Computed values

Crystal	Space group	Case	Theory	Remark	Result
TbNi4Au	F-43m	neutral Tb vacancy, 24-atom cell	r2SCAN meta-GGA	-	mean density of states in a window of roughly ±0.4 eV centred on E_F 1.248 states/eV per atom; spin polarisation in the vicinity of the Fermi level -70.80 %; total magnetic moment per cell 26.4 μB; max. atomic spin moment m_s 5.916 μB
MoRu6Al5	Immm	-	r2SCAN meta-GGA	-	mean atomic volume 13.5 Å³/atom
HfNi2Ge2	P4/nmm, tetragonal	(100) slab, 7.5 Å thick	r2SCAN meta-GGA	-	avg. NN distance r_NN 2.390 Å; film thickness measured between the outermost atomic centers 6.121 Å; minimum distance between any two atoms 2.277 Å
SnAsS	P-1, triclinic	-	HSE06+D3	-	calculated band gap E_g 1.32 eV
IrRuTaSc	F-43m, cubic	Ru(Sc)[0], simulation box of 32 atoms	optB88-vdW	-	mean density of states in a window of roughly ±0.4 eV centred on E_F 0.710 states/eV per atom
AlGa6InP8	P1, triclinic	v(P)[0] (site 6 of 8), simulation box of 32 atoms	r²SCAN+D3(BJ)-ATM	-	calculated HOMO-LUMO gap 0.000 eV
Pd2UGe2	I4/mmm, tetragonal	(100) slab, 8.2 Å thick	DFT-LDA	not the ground state; doubtful: the result may have an error that comes from the set-up or the analysis	max. atomic spin moment m_s 2.372 μB
Sc4Co	I4/m	(101) surface, 5.9 Å film	HSE06 hybrid DFT	-	mean density of states in a window of roughly ±0.2 eV centred on E_F 0.573 states/eV per atom
AuCuSn3	P-1	(010) surface, 13.8 Å film	HSE06 hybrid DFT	-	calculated band gap E_g 0.00 eV
Ta2HfSiGe	Pmc2_1, orthorhombic	-	MS2	-	mean density of states in a window of roughly ±0.4 eV centred on E_F 0.315 states/eV per atom
Al2RhLa	-	(001) film, approximately 11 Å thick, indexed in the ordered unit cell, with In on the outermost Al sites	DFT (PBEsol)	-	avg. NN distance r_NN 2.638 Å; separation of the outermost nuclei along the surface normal 10.38 Å; minimum distance d_min from a substitution site to any atom in the rest of the slab 2.748 Å
Al5Ag3	Cm, monoclinic	(010) slab, 7.3 Å thick	DFT-LDA	-	mean density of states in a window of roughly ±0.2 eV centred on E_F 0.393 states/eV per atom
FeV4Ge3	C2/c, monoclinic	Os(Fe), substitution level 1/4	DFT (PBEsol)	-	energy of substitution 0.38 eV
ZnTa2N4	Fd-3m	-	MACE-MPA-0 (machine-learned potential)	-	isotropic shear modulus μ (Hill approximation) 94.12 GPa; VRH Young's modulus 241.3 GPa; C11 269.5 GPa; C12 141.7 GPa; C44 122.1 GPa; isotropic Poisson ratio (VRH) 0.282
Ti4LaCa3O12	Pm, monoclinic	N(O) (site 4 of 8), substitution level 1/24	r2SCAN meta-GGA	-	energy of substitution 3.17 eV
Nb3Ta2C2N3	P3m1, trigonal	v(Nb)[0] (site 2 of 3), 40-atom supercell, referenced to the pure elements	DFT (PBEsol)	-	defect formation enthalpy ΔH_f 4.31 eV